Computed values

monoclinic MnAl$_2$O$_5$ [No. 9] by r2SCAN → K$_0$ 230 GPa
trigonal Na$_2$SrO$_2$ [No. 164] by r2SCAN+rVV10 → K$_0$ 71 GPa
orthorhombic HgAl$_2$SiAs$_4$ [No. 24] by r2SCAN+rVV10 → K$_0$ 74 GPa
Pt4In [P4/mmm] by r2SCAN → K$_0$ 228 GPa
HoNi4In [Cmmm] by r2SCAN → K$_0$ 144 GPa
tetragonal HgZn$_{11}$Ga$_4$S$_{16}$Cl$_4$ [No. 81] by r2SCAN+rVV10 → K$_0$ 38 GPa
Heusler Ru$_2$VGa by r2SCAN → K$_0$ 261 GPa
monoclinic LiZr$_4$O$_4$N$_2$ [No. 10] by r2SCAN → K$_0$ 105 GPa
orthorhombic Co$_2$FeTl [No. 63] by r2SCAN → K$_0$ 105 GPa
triclinic Mo$_{31}$SiO$_{47}$N [No. 1] by r2SCAN+U → K$_0$ 197 GPa
Cu5Al5GeO12 [Pm] by r2SCAN+U → K$_0$ 98 GPa
orthorhombic Lu$_2$NiSi$_6$ [No. 65] by r2SCAN → K$_0$ 102 GPa
rhombohedral Bi$_2$MgTe$_4$ [No. 166] by r2SCAN+rVV10 → K$_0$ 32 GPa
cubic NbNi$_5$ [No. 216] by r2SCAN → K$_0$ 229 GPa
BaCa7N4 [P21/m] by r2SCAN+rVV10 → K$_0$ 42 GPa
monoclinic Ga$_{14}$RhSiN$_{16}$ [No. 8] by r2SCAN → K$_0$ 195 GPa